Task: estimate the transition-state theory on ωB97M-V//r²SCAN+rVV10 result for a full inhibitor layer of 1,3-diisopropylimidazol-2-ylidene (bound by IiPr → IiPr*) on amorphous Al₂O₃ with 7.2 OH/nm² (0.9 molecules per nm² in a 1.11 nm² surface cell) (remark: r2SCAN+rVV10 missed its lab check on layers' densities and losses; one more molecule would fit; one patch of a glass that a learned potential made; the slab has a lower form).
Answer: log10 of the molecular desorption rate constant in s⁻¹ at 150 °C -4.2, log10 of the molecular desorption rate constant in s⁻¹ at 250 °C 0.3, log10 of the molecular desorption rate constant in s⁻¹ at 350 °C 3.3 and log10 of the molecular desorption rate constant in s⁻¹ at 450 °C 5.4

Task: estimate the transition-state theory on optB88-vdW//r²SCAN+rVV10 result for AsH3 adsorbed on Si0.5Ge0.5(100)-(2×1), with one Cl on each dimer atom (1.22 nm² cell) (remark: not checked against measurements; one random arrangement of the alloy).
Answer: log10 of the molecular desorption rate constant in s⁻¹ at 150 °C 12.7, log10 of the molecular desorption rate constant in s⁻¹ at 250 °C 12.9, log10 of the molecular desorption rate constant in s⁻¹ at 350 °C 13.0 and log10 of the molecular desorption rate constant in s⁻¹ at 450 °C 13.1

Q: What does transition-state theory on ωB97M-V//r²SCAN+rVV10 give for SnCl4 adsorbed on Si(110) covered by a monolayer of hydrogen (one atom bound to each uppermost Si) (surface cell area 1.25 nm²) (remark: not checked against measurements)?
A: The log10 of the molecular desorption rate constant in s⁻¹ at 150 °C is 12.2 and the log10 of the molecular desorption rate constant in s⁻¹ at 250 °C is 13.0.

Q: What does transition-state theory on rev-vdW-DF2//r²SCAN+rVV10 give for (cyclopentadienyl)tris(dimethylamido)hafnium adsorbed on a full inhibitor layer of trimethoxy(phenyl)silane (bound by SiPh(OMe)3 + H* → SiC8H11O2* + CH4O; 2.1 per nm²) on amorphous SiO2 with 4.1 OH per nm² (1.45 nm² cell) (remark: not checked against measurements; one patch of a glass that a learned potential made; the slab has a lower form; with estimated vibrations)?
A: The log10 of the molecular desorption rate constant in s⁻¹ at 150 °C is 12.3.

Task: estimate the transition-state theory on HSE06-D3(BJ)//r²SCAN+rVV10 result for H2 adsorbed on a full inhibitor layer of ethanol (bound by EtOH + OH* → C2H5O* + H2O; 5.6 per nm²) on model native oxide of Cu: Cu₂O(100), bridging OH coverage 5.6 per nm² (surface cell area 1.43 nm²) (remark: r2SCAN+rVV10 missed its lab check on layers' densities and losses).
Answer: log10 of the molecular desorption rate constant in s⁻¹ at 150 °C 11.9, log10 of the molecular desorption rate constant in s⁻¹ at 250 °C 11.9, log10 of the molecular desorption rate constant in s⁻¹ at 350 °C 11.8 and log10 of the molecular desorption rate constant in s⁻¹ at 450 °C 11.8

Task: estimate the transition-state theory on HSE06-D3(BJ)//r²SCAN+rVV10 result for WF6 adsorbed on a full inhibitor layer of acetylacetone (enol) (bound by Hacac + NH2* → C5H7O2* + NH3; 3.4 per nm²), less one molecule per cell, on NH₂/NH-terminated amorphous Si₃N₄ (4.3 NH₂/nm², 4.3 NH/nm²) (surface cell area 1.16 nm²) (remark: not checked against measurements; one patch of a glass that a learned potential made; the slab has a lower form; with estimated vibrations).
Answer: log10 of the molecular desorption rate constant in s⁻¹ at 250 °C 12.8

Q: What does transition-state theory on rev-vdW-DF2//r²SCAN+rVV10 give for (2,4-dimethylpentadienyl)(ethylcyclopentadienyl)ruthenium adsorbed on a full inhibitor layer of 3-hexyne (bound by hexyne → C6H9* + ½ H2; 3.2 per nm²) on bare Ru(0001) (1.57 nm² cell) (remark: not checked against measurements; with estimated vibrations)?
A: The log10 of the molecular desorption rate constant in s⁻¹ at 150 °C is 12.9.

Task: estimate the transition-state theory on rev-vdW-DF2//r²SCAN+rVV10 result for tetraisopropoxohafnium adsorbed on a full inhibitor layer of bis(dimethylamino)dimethylsilane (bound by SiMe2(NMe2)2 → SiC4H12N* + C2H6N*; 1.3 per nm²) on clean (110) surface of tungsten (surface cell area 1.48 nm²) (remark: not checked against measurements; with estimated vibrations).
Answer: log10 of the molecular desorption rate constant in s⁻¹ at 150 °C 11.4

Task: estimate the transition-state theory on ωB97M-V//r²SCAN+rVV10 result for tricarbonyl(trimethylenemethane)ruthenium adsorbed on a full inhibitor layer of trimethoxy(propyl)silane (bound by Si(nPr)(OMe)3 + H* → SiC5H13O2* + CH4O; 2.5 per nm²) on amorphous HfO₂ with 6.7 OH/nm² (surface cell area 1.19 nm²) (remark: not checked against measurements; one patch of a glass that a learned potential made; with estimated vibrations).
Answer: log10 of the molecular desorption rate constant in s⁻¹ at 150 °C 11.9 and log10 of the molecular desorption rate constant in s⁻¹ at 250 °C 13.0

Q: What does transition-state theory on optB88-vdW//r²SCAN+rVV10 give for (2,4-dimethylpentadienyl)(ethylcyclopentadienyl)ruthenium adsorbed on a full inhibitor layer of acetylacetone (enol) (bound by Hacac → C5H7O2* + ½ H2; 3.4 per nm²), less one molecule per cell, on clean TiN(100) surface (surface cell area 1.78 nm²) (remark: not checked against measurements; its electronic state is in doubt; with estimated vibrations)?
A: The log10 of the molecular desorption rate constant in s⁻¹ at 150 °C is 11.1 and the log10 of the molecular desorption rate constant in s⁻¹ at 250 °C is 12.6.

Q: What does transition-state theory on optB88-vdW//r²SCAN+rVV10 give for tetrakis(dimethylamido)hafnium adsorbed on a full inhibitor layer of butylamine (bound by BuNH2 → C4H10N* + ½ H2; 6.1 per nm²), less one molecule per cell, on clean (111) surface of copper (surface cell area 1.48 nm²) (remark: not checked against measurements; with estimated vibrations)?
A: The log10 of the molecular desorption rate constant in s⁻¹ at 150 °C is 10.1, the log10 of the molecular desorption rate constant in s⁻¹ at 250 °C is 11.9 and the log10 of the molecular desorption rate constant in s⁻¹ at 350 °C is 13.0.

Q: What does transition-state theory on ωB97M-V//r²SCAN+rVV10 give for H2 adsorbed on a full inhibitor layer of aniline (bound by aniline + OH* → C6H6N* + H2O; 2.3 per nm²) on hydroxylated monoclinic ZrO2(-111), with 4.5 bridging OH per nm² (1.33 nm² cell) (remark: r2SCAN+rVV10 missed its lab check on layers' densities and losses)?
A: The log10 of the molecular desorption rate constant in s⁻¹ at 150 °C is 12.9, the log10 of the molecular desorption rate constant in s⁻¹ at 250 °C is 12.9, the log10 of the molecular desorption rate constant in s⁻¹ at 350 °C is 12.9 and the log10 of the molecular desorption rate constant in s⁻¹ at 450 °C is 12.9.